compound, symmetry, functional, remark, result
Nb6SnBi, #200, MACE-MPA-0 (machine-learned potential), without LO-TO splitting, highest-frequency Γ mode without LO–TO splitting 196 cm-1
Au2Ga2Te3Se, #5, GGA-PBEsol, -, isotropic shear modulus μ (Hill approximation) 20.00 GPa; Young's modulus (Voigt–Reuss–Hill average) 53.73 GPa; max. Γ phonon freq. (computed cell) 213.2 cm-1; Poisson's ratio (Voigt–Reuss–Hill average) 0.343; polycrystalline longitudinal sound velocity 3.375 km/s; polycrystalline transverse sound velocity 1.650 km/s
Hf2C, #164, r2SCAN+SOC, -, density of states within about 0.2 eV of the Fermi energy 0.630 states/eV per atom; average Fermi velocity 3.504 10⁵ m/s
GaSBr, #12, r2SCAN+rVV10, -, harmonic average of the effective mass of holes over crystal directions 0.855 m_0
Ba2AgCu, #160, AM05, -, mean atomic volume 35.6 Å^3/atom
TaV5Rh2, #115, GGA-PBEsol, -, calculated Eg 0.00 eV
SrS4, C2/c, OFR2, -, calculated Eg 0.00 eV
Al3BN3P, P3m1, HSE06 hybrid DFT, -, calculated smallest direct gap 2.483 eV
RuRh4Ti5, P4/mmm, r2SCAN meta-GGA, -, calculated Eg 0.00 eV
CsNa2SbSe4, #121, PET-OMat-S (machine-learned potential), -, mean atomic volume 35.3 Å^3/atom
AgTaCl6, #148, HISS, -, calculated Eg 3.91 eV
Pd4SnBi, #216, r2SCAN meta-GGA, without LO-TO splitting, highest-frequency Γ mode without LO–TO splitting 272 cm-1
HfTiCSb, #186, r2SCAN meta-GGA, -, resistivity ρ at 300 K 28.3 uOhm cm
Pb2Cd2SeSTe2, #6, PET-MAD-S 1.6 (machine-learned potential), -, formation energy -0.56 eV per atom
Co2GaAl, P4/mmm, GGA-PBEsol, -, compression modulus 198 GPa
Ba2CdH6, #225, optB88-vdW, -, elastic modulus C44 26.75 GPa; Poisson's ratio (Voigt–Reuss–Hill average) 0.231; polycrystalline longitudinal sound velocity 3.991 km/s; polycrystalline transverse sound velocity 2.360 km/s; ΘD (elastic) 314.4 K